[PET-OMAD-S (machine-learned potential)] orthorhombic CuInSTe (space group #24): incompressibility = 58 GPa
[PBEsol] tetragonal V₄WRu (space group #123): incompressibility = 248 GPa
[PBEsol] orthorhombic Ca₂ZnO₃ (space group #36): incompressibility = 100 GPa
[PBEsol] monoclinic Rb₂NaInCl₄ (space group #10): incompressibility = 20 GPa